Computed values

We ran LC-ωPBE-D3(BJ)/SMD//B3LYP-D4 on In–N bond cleavage in InCl2(H2O)-NHIn(OH)2(H2O) (a cluster model of InN) by H3PO4 in aqueous solution (3 additional explicit water molecules, 1 M etchant, pathway in which the metal first binds the incoming group) (remark: this method missed its lab check; includes the metal's uptake of water; the metal may hold too few waters; forms with a further bridge, which can be much lower, were left out) and found that its G(product complex) − G(separated reactants) at 25 °C is -89.0 kJ/mol.
We ran ωB97M-V/SMD//B3LYP-D4 on HF2⁻-mediated Hf–O bond scission in the HfO2 model cluster Hf(OH)F2-OHf(OH)3 in water (3 additional explicit water molecules, 1 M etchant, pathway in which the metal first binds the incoming group) (remark: this method missed its lab check; includes the metal's uptake of water; the metal may hold too few waters; forms with a further bridge, which can be much lower, were left out) and found that its G(product complex) − G(separated reactants) at 25 °C is -187.0 kJ/mol.
When the reaction of aqueous HF plus H3O⁺ that breaks the Ge–N bond in a GeF3-NHGe(OH)3 cluster representing the oxidized surface of germanium nitride (associative route in 1 M pre-associated etchant with 3 extra explicit solvent waters) is calculated with ωB97M-V/SMD//B3LYP-D4 (remark: this method missed its lab check), the G(product complex) − G(separated reactants) at 25 °C is -65.7 kJ/mol.
When the acid-hydrolytic rupture of the Si–N linkage of SiF3-NHSiH3 (a molecular model of silicon nitride) by H3O⁺ in aqueous media (with 3 extra explicit water molecules and 1 M etchant, via an associative route) is calculated with DLPNO-CCSD(T)/CBS//B3LYP-D4 plus ωB97M-V/SMD solvation (remark: this method missed its lab check), the G(product complex) − G(separated reactants) at 25 °C is -19.8 kJ/mol.
When rupture of the Si-N bond of Si(NHSiH3)2(NH2)-NH2 (cluster model of silicon nitride) in aqueous solution by the anion HO2⁻ with its O-O bond kept (with 3 extra explicit water molecules and 1 M etchant, via an associative route) is calculated with ωB97M-V/SMD//B3LYP-D4 (remark: this method missed its lab check), the G(product complex) − G(separated reactants) at 25 °C is -41.1 kJ/mol.
When the wet-etch scission of the Si-Si bond of the Si-rich SiN_x model cluster SiH2(NH2)-SiH3 by HF (with 3 extra explicit water molecules and 1 M etchant, via an associative route) is calculated with DLPNO-CCSD(T)/CBS//B3LYP-D4 plus ωB97M-V/SMD solvation (remark: this method missed its lab check), the G(product complex) − G(separated reactants) at 25 °C is -142.1 kJ/mol.
When the aqueous cleavage of the Ge-Si bond of Ge(OH)3-SiH3 (a cluster model of SiGe) by OH⁻ with N(CH3)4⁺ (3 further explicit waters, etchant at 1 mol/L, its parts already together, associative path) is calculated with LC-ωPBE-D3(BJ)/SMD//B3LYP-D4 (remark: this method missed its lab check), the G(product complex) − G(separated reactants) at 25 °C is -25.7 kJ/mol.
When the aqueous cleavage of the Si-N bond of SiCl(OH)2-NHSiH3 (a cluster model of nitride with leftover Cl) by OH⁻ with N(CH3)4⁺ (3 further explicit waters, etchant at 1 mol/L, its parts already together, associative path) is calculated with ωB97M-V/C-PCM//B3LYP-D4 (remark: this method missed its lab check), the G(product complex) − G(separated reactants) at 25 °C is -66.7 kJ/mol.
When Si–O bond cleavage in SiF3-OSiH3 (a cluster model of SiO2) by HF in aqueous solution (with 6 extra explicit water molecules and 1 M etchant, via an associative route) is calculated with ωB97M-V/SMD//B3LYP-D4 (remark: this method missed its lab check), the G(product complex) − G(separated reactants) at 25 °C is -0.7 kJ/mol.
When Sn-O bond scission in Sn(OH)3-OSi(OH)3 (Sn silicate cluster model) by H2O2 in water without O-O bond cleavage (3 additional explicit water molecules, 1 M etchant, pathway in which the metal first binds the incoming group) is calculated with LC-ωPBE-D3(BJ)/SMD//B3LYP-D4 (remark: this method missed its lab check; includes the metal's uptake of water; the metal may hold too few waters; forms with a further bridge, which can be much lower, were left out), the G(product complex) − G(separated reactants) at 25 °C is -12.6 kJ/mol.
When the reaction of Si(SiH3)3-SiH3 with H2O2/HF in water (Si-Si bond oxidation, silicon cluster model) (+3 explicit H2O, [preassociated etchant] = 1 M, stepwise oxidation) is calculated with PBE0-D3(BJ)/SMD//B3LYP-D4 (remark: this method missed its lab check), the G(product complex) − G(separated reactants) at 25 °C is -423.2 kJ/mol.
We ran r²SCAN-D4/SMD//B3LYP-D4 on the cleavage of the Si–C bond in SiF3-C(SiH3)3 (model cluster for SiC or SiCO) by aqueous F⁻ (with 3 extra explicit water molecules and 1 M etchant, via an associative route) (remark: this method missed its lab check) and found that its G(product complex) − G(separated reactants) at 25 °C is -105.0 kJ/mol.